crystal  system  method  remark  result
added chlorine atom in amorphous Ta2N  mean over cells  r2SCAN  not checked against measurements; the glass itself settled at a site, which makes this unsure; a most stable site has a host atom moved to another place, and a lower one may have been missed; a cell of the glass isn't fully settled; a learned potential made the glass  zero-point correction to the solution energy at the most stable site (from Cl2 gas) 0.03 eV
an extra O atom in amorphous Ta4N  mean over cells  r2SCAN  not checked against measurements; a most stable site has a host atom moved to another place, and a lower one may have been missed; a learned potential made the glass  zero-point correction to the solution energy at the most stable site (from triplet O2 gas) 0.04 eV; zero-point correction to the activation energy of diffusion -0.02 eV
an extra F atom in amorphous Ti37Al27C36  mean over cells  r2SCAN  not checked against measurements; a cell of the glass isn't fully settled; the glass itself settled at a site, which makes this unsure; a site's energy may be too low, if the glass itself settled; a most stable site has a host atom moved to another place, and a lower one may have been missed; a learned potential made the glass  zero-point correction to the solution energy at the most stable site (from F2 gas) 0.03 eV; zero-point correction to the activation energy of diffusion -0.01 eV
added oxygen atom in amorphous W4N  mean over cells  r2SCAN  not checked against measurements; the glass itself settled at a site, which makes this unsure; a most stable site has a host atom moved to another place, and a lower one may have been missed; a learned potential made the glass  zero-point correction to the solution energy at the most stable site (from triplet O2 gas) 0.04 eV; zero-point correction to the activation energy of diffusion -0.02 eV
added nitrogen atom in amorphous Ti42Si8N50  mean over cells  r2SCAN  not checked against measurements; the glass itself settled at a site, which makes this unsure; a most stable site has a host atom moved to another place, and a lower one may have been missed; a learned potential made the glass  zero-point correction to the solution energy at the most stable site (from N2 gas) 0.02 eV
an extra F atom in amorphous TiSi  mean over cells  r2SCAN  not checked against measurements; a site's energy may be too low, if the glass itself settled; a most stable site has a host atom moved to another place, and a lower one may have been missed; a learned potential made the glass  zero-point correction to the solution energy at the most stable site (from F2 gas) 0.03 eV